| compound | case | theory | greatest force pulling the AlF back [eV/Å] | rise of the AlF at the greatest force [Å] | angle of its flight from the normal (as the AlF comes clear) [degrees] | kinetic energy of its lateral motion (as the AlF comes clear) [eV] | kinetic energy of its rotation and vibration (as the AlF comes clear) [eV] | kinetic energy of the slab (as the AlF comes clear) [eV] |
|---|---|---|---|---|---|---|---|---|
| (111)-oriented aluminum with 1.2 × 10¹⁴ fluorine atoms/cm² added to its bare surface | recoil ejection of AlF from the surface, 2.57 eV center-of-mass recoil of AlF along the outward normal, with its Al atom 1.69 Å below the highest atom and 6 Al-Al bonds to the substrate, cell area 0.83 nm², T = 0 K, one trajectory | r2SCAN molecular dynamics | 1.39 | 1.48 | 2 | 0.00 | 0.00 | 0.09 |